formula & symmetry & case & functional & remark & result \\
\hline
ScMoB2 & Amm2 & (010) surface, 6.5 Å film & GGA-PBEsol & - & surface energy 3.3 J m-2 \\
Cu$_{3}$Co & P$\bar{6}$m2 & (11$\bar{2}$0) face, 3.7 Å film & GGA-PBEsol & - & net spin moment 0.4 μ_B/atom \\
Ir$_{2}$NbYSb$_{2}$ & Pmn2$_{1}$ & - & DFT-LDA & doubtful: it includes the strain energy of another functional's geometry & E$_{form}$ -0.7 eV per atom \\
In$_{5}$NAs$_{3}$Sb & R3m & Se substitutional on Sb, 1 in 4 & r2SCAN meta-GGA & - & electronic DOS in a window of about ±0.4 eV centered on the Fermi energy 0.072 states/eV per atom \\
Zn$_{10}$Co$_{2}$Y & C2/m & neutral vacancy on the Zn sublattice (14-fold site), 26-atom cell, from the pure elements & GGA-PBEsol & doubtful: it relaxed to a cell whose proportions differ from the given one's by over 8% & formation energy E$_{f}$ 1.3 eV \\
Co$_{3}$FeN$_{4}$ & P$\bar{4}$3m & - & r2SCAN meta-GGA & - & mass per unit volume 6.394 g/cm3; mean NN distance 1.814 Å; unit-cell edge length a 4.217 Å; avg. distance from Co to its 4 NNs 1.834 Å; avg. distance from Fe to its 4 NNs 1.802 Å \\
Zn$_{3}$CdTe$_{4}$ & R3m & Al substitutional on Cd, 1 in 4 & optB88-vdW & doubtful: it includes the strain energy of another functional's geometry & energy of substitution 0.5 eV \\
GaIn$_{2}$TeSe$_{2}$ & Cm & - & HSE06+D3 & - & unit-cell edge length a 21.00 Å; b 4.039 Å; unit-cell parameter c 9.017 Å; mass per unit volume 5.262 g/cm3; mean NN distance 2.619 Å; conventional unit cell angle β 105.1 deg \\